DFT results

## InNi5P in #123, neutral vacant In site (VIn), 28-atom cell, from the pure elements
OFR2 results
remark: doubtful: it includes the strain energy of another functional's geometry
formation energy E_f: 3.21 eV

## C2PSeTi4 in #187, neutral vacant Ti site (VTi) (site 1 of 2), 32-atom cell, from the pure elements
r2SCAN+SOC results
remark: doubtful: it includes the strain energy of another functional's geometry
formation energy E_f: 4.38 eV

## S2SbSc4 in #11, neutral vacant Sb site (VSb), 28-atom cell, from the pure elements
optB88-vdW results
remark: doubtful: it includes the strain energy of another functional's geometry
formation energy E_f: 3.34 eV

## As2Rb3 in #15, neutral H interstitial defect (H(i)), 30-atom cell, As-rich
r2SCAN+SOC results
remark: doubtful: it includes the strain energy of another functional's geometry
formation energy E_f: -0.28 eV

## MgO7Zn6 in #146, neutral H interstitial defect (H(i)), 28-atom cell, from the pure elements
HSE06 results
remark: doubtful: it includes the strain energy of another functional's geometry
formation energy E_f: 1.87 eV

## Ca8N4Se in #119, neutral interstitial Se (Se(i)), 26-atom cell, from the pure elements
HSE06 results
remark: doubtful: it includes the strain energy of another functional's geometry
formation energy E_f: -3.29 eV

## Sc2Te3 in #2, neutral vacant Te site (VTe) (site 3 of 6), 40-atom cell, Sc-rich
r2SCAN+D3(BJ) results
formation energy E_f: 1.15 eV

## As6BGa4In in #115, neutral B-on-As antisite defect (BAs) (next to 2 Ga and 2 In), 24-atom cell, from the pure elements
r2SCAN results
formation energy E_f: 2.71 eV

## Ca2AgZn2P3 in P63/mmc, neutral P-on-Ag antisite, 48-atom cell, from the pure elements
r2SCAN+rVV10 results
remark: doubtful: it includes the strain energy of another functional's geometry
formation energy E_f: 1.07 eV

## GaSi3W2 in #99, neutral vacant Si site (VSi) (next to 4 Ga, 1 Si and 5 W), 24-atom cell, from the pure elements
PET-MAD-S 1.6 (machine-learned potential) results
formation energy E_f: 2.81 eV

## Ca2IrSi in R3m, neutral Ir vacancy, 28-atom cell, from the pure elements
r2SCAN results
formation energy E_f: 2.34 eV

## FeMnSi in #156, neutral Si-on-Mn antisite defect (SiMn) (14-fold site), 36-atom cell, from the pure elements
r2SCAN+rVV10 results
remark: not the ground state; doubtful
formation energy E_f: -0.14 eV

## Cu2F2H3KO8P2 in #12, neutral vacant H site (VH) (2-fold site), 36-atom cell, from the pure elements
HSE06 results
remark: doubtful: it includes the strain energy of another functional's geometry
formation energy E_f: 3.74 eV

## LiPSr in #194, neutral vacant P site (VP), 24-atom cell, from the pure elements
SOGGA results
formation energy E_f: 3.99 eV

## La3Rh4Ga2 in C2/m, neutral Rh-on-Ga antisite, 27-atom cell, from the pure elements
PBEsol results
formation energy E_f: 1.05 eV

## HgPb2Sn3Te6 in #2, neutral vacant Sn site (VSn) (site 1 of 2), 36-atom cell, from the pure elements
LDA results
formation energy E_f: 0.84 eV

## CoNbNiRu in #47, neutral Nb-on-Co antisite defect (NbCo), 32-atom cell, from the pure elements
r2SCAN results
remark: doubtful: it includes the strain energy of another functional's geometry
formation energy E_f: 1.28 eV

## CdHg6MgSe8 in #38, neutral vacant Se site (VSe) (next to 1 Cd and 3 Hg), 32-atom cell, from the pure elements
r2SCAN results
formation energy E_f: 1.53 eV

## Hg2Zn2SeTe3 in Pm, neutral Zn vacancy (site 2 of 4), 32-atom cell, from the pure elements
SOGGA results
remark: doubtful: it includes the strain energy of another functional's geometry
formation energy E_f: 1.93 eV

## Ag3Au12Cu in #123, neutral vacant Au site (VAu) (site 4 of 5), 32-atom cell, from the pure elements
MACE-MPA-0 (machine-learned potential) results
formation energy E_f: 0.59 eV

## Br2Hg in #164, neutral vacant Br site (VBr), 27-atom cell, Br-rich
rev-vdW-DF2 results
formation energy E_f: 2.31 eV

## BrCa2H3 in #164, neutral vacant Ca site (VCa), 54-atom cell, from the pure elements
PBEsol results
remark: doubtful: the cell, or its vacuum, may be too small for this result
formation energy E_f: 3.41 eV

## Mo3Se2Te6W in #8, neutral vacant Se site (VSe) (site 1 of 2), 24-atom cell, from the pure elements
rVV10 results
formation energy E_f: 3.25 eV

## Cd6S4SeTe in P3m1, neutral Cd vacancy (site 1 of 6), 36-atom cell, from the pure elements
r2SCAN results
formation energy E_f: 4.11 eV